## GeSi$_5$ [No. 156]
MACE-MPA-0 (machine-learned potential) results
volume: 20.9 Å³ per atom